Computed values

IrSrNaH6 (No. 216)
functional: DFT-r2SCAN
lowest optical phonon at the zone centre (negative if imaginary): 132.6 cm⁻¹
mean electronic relative permittivity: 3.472
long-wavelength refractive index (mean over directions): 1.863
birefringence (extraordinary less ordinary index): 0.000